* C₃≡Si• defect near the nitrided SiO2/4H-SiC interface on the (0001) and (000-1) faces, 0.7 Å into the 4H-SiC from interface 1, the Si face, (0001), of 4H-SiC against nitrided SiO2, total charge 0, reaction: Si• + HF → Si-F + H: LC-ωPBE (remark: one path at one site in one model; the reactants have a lower arrangement; the products have a lower arrangement; not checked against measurements) reaction energy (negative = exothermic) -0.14 eV
* N3≡Ga• dangling bond near the SiO2/Al0.25Ga0.75N polar-face interfaces, 0.6 Å into the Al0.25Ga0.75N from interface 1, the metal face, (0001), of Al0.25Ga0.75N against SiO2, total charge 0, reaction: among the atoms of Ga• + HF, a step that breaks O-H and forms O-H: HISS (remark: one path at one site in one model; the reactants have a lower arrangement; not checked against measurements) reaction energy (negative = exothermic) 0.42 eV
* a Ge dangling bond (backed by three Ge) near the interface of Al2O3 on Ge(001), 0.7 Å into the Ge from interface 1, the upper (001) face of Ge against Al2O3, total charge +1, reaction: Ge-H → bare Ge + H in a nearby bond: HSE06 (remark: one path at one site in one model; the bonds that change differ from those named; an end point may not be fully relaxed; the path dips below its start; not checked against measurements) reaction energy (negative = exothermic) 0.23 eV
* As dangling bond (backed by two Ga and one As) near the interface of Al2O3 on As-terminated GaAs(001), 1.2 Å into the GaAs from interface 1, the upper As-terminated (001) face of GaAs against Al2O3, total charge 0, reaction: As• + H2 → As-H + H: RPBE (remark: one path at one site in one model; the released atom ends up bonded, not free; not checked against measurements) reaction energy (negative = exothermic) 0.48 eV
* regular network In-O bond near the interface of a-In3GaZn2O8 with an a-HfO2 overlayer, 2.3 Å into the amorphous In3GaZn2O8 from interface 1, total charge 0, reaction: among the atoms of In-O + HF, a step that breaks O-H and forms O-H: HSE06 (remark: one path at one site in one model; not checked against measurements) reaction energy (negative = exothermic) 0.43 eV
* germanium dangling bond back-bonded to three germanium atoms near the interface of GeO2 with Ge(001), 0.9 Å into the Ge from interface 1, total charge 0, reaction: Ge• + HF → Ge-F + H: r2SCAN (remark: one path at one site in one model; may include a change elsewhere in the stack; the end is hardly a minimum; not checked against measurements) reaction energy (negative = exothermic) 1.83 eV
* •Si≡C3 defect near the Al2O3/4H-SiC(0001) interface, 0.9 Å into the 4H-SiC from interface 1, the Si face, (0001), of 4H-SiC against Al2O3, total charge +1, reaction: among the atoms of Si-H + H in a bond of the channel, a step that breaks C-H, Si-H and Al-O and forms O-H: HSE06 (remark: one path at one site in one model; an end point may not be fully relaxed; the path dips below its end; not checked against measurements) reaction energy (negative = exothermic) -1.60 eV
* regular network In-O bond near the interface of a-In2O3 with an a-HfO2 overlayer, 0.5 Å into the amorphous In2O3 from interface 1, total charge 0, reaction: among the atoms of In-O + H2, a step that breaks In-O, In-O, In-O, In-O, In-O, In-O and H-H and forms In-O, In-O, In-O, In-H, In-H, In-O, In-O, In-O and O-H: HISS (remark: one path at one site in one model; may include a change elsewhere in the stack; not checked against measurements) reaction energy (negative = exothermic) -0.94 eV